{"compound": "reaction Rh(EtCp)(cod)* → Rh(cod)* + (EtCp)* on Rh(211) precovered with 1.1 (EtCp) per nm²", "system": "1.78 nm² cell, cod: 1,5-cyclooctadiene", "method": "harmonic transition-state theory on optB88-vdW//rev-vdW-DF2", "remark": "the same calculation in rev-vdW-DF2 missed its lab check on clean surfaces' barriers; may be too fast, as any rise to the separated fragments isn't counted", "log10 of the reactive sticking coefficient at 300 °C, neglecting site blocking by the layer": 0.0}
{"compound": "reaction Ru(MeCp)2* → Ru(cyclo[C(CH2)CHCHCHCH])(MeCp)* + H* on Ru(0001) precovered with 7.5 CO per nm²", "system": "cell cross-section 1.59 nm^2", "method": "harmonic transition-state theory on RPBE//rev-vdW-DF2", "remark": "any barrier to entering the layer is left out; may be too fast, as any rise to the separated fragments isn't counted", "log10 of the reactive sticking coefficient at 300 °C, neglecting site blocking by the layer": -23.2}
{"compound": "O elimination from adsorbed CO2 to adsorbed CO on Si-terminated Mo3Si(110) already carrying 3.0 CO/nm²", "system": "cell cross-section 1.35 nm^2", "method": "harmonic transition-state theory on rev-vdW-DF2", "remark": "this method missed its lab check on clean surfaces' barriers; any barrier to entering the layer is left out", "log10 of the reactive sticking coefficient at 300 °C, neglecting site blocking by the layer": -2.2}
{"compound": "AlH3(N(CH3)3)* → AlH2(N(CH3)3)* + H* on Mo(110) precovered with 8.0 Cl per nm²", "system": "cell cross-section 1.12 nm^2", "method": "harmonic transition-state theory on optB88-vdW//rev-vdW-DF2", "remark": "the same calculation in rev-vdW-DF2 missed its lab check on clean surfaces' barriers; the barrier may be too high, as the path starts above the reactants' lowest state; the saddle has no imaginary mode on a rigid slab; the layer rearranges into a higher form than its reference, and a lower one may exist; may be too fast, as any rise to the separated fragments isn't counted", "log10 of the reactive sticking coefficient at 300 °C, neglecting site blocking by the layer": 0.0}
{"compound": "surface reaction IrCl(CO)3(ads) → IrCl(CO)2(ads) + CO(ads) on C2H5-covered Ir(111) (3.9 C2H5 per nm²)", "system": "cell cross-section 1.03 nm^2", "method": "harmonic transition-state theory on r²SCAN+rVV10//rev-vdW-DF2", "remark": "the same calculation in rev-vdW-DF2 missed its lab check on clean surfaces' barriers; the layer rearranges into a higher form than its reference, and a lower one may exist; may be too fast, as any rise to the separated fragments isn't counted", "log10 of the reactive sticking coefficient at 300 °C, neglecting site blocking by the layer": 0.0}
{"compound": "the reaction SiH2Cl2* → SiH2Cl* + Cl* on Ni/Si-terminated NiSi(111) precovered with 1.7 CH2CHCH2 per nm²", "system": "1.16 nm² cell", "method": "harmonic transition-state theory on r²SCAN+rVV10//rev-vdW-DF2", "remark": "the same calculation in rev-vdW-DF2 missed its lab check on clean surfaces' barriers; any barrier to entering the layer is left out; the saddle is mainly another motion than the bond's breaking", "log10 of the reactive sticking coefficient at 300 °C, neglecting site blocking by the layer": -0.7}
{"compound": "dissociation of Si3H8* into SiH3SiHSiH3* and H* on the Si-terminated C54 TiSi2(111) surface precovered with 5.9 I atoms/nm²", "system": "cell cross-section 1.36 nm^2", "method": "harmonic transition-state theory on RPBE//rev-vdW-DF2", "remark": "the layer has a lower arrangement that the search missed", "log10 of the reactive sticking coefficient at 300 °C, neglecting site blocking by the layer": -24.8}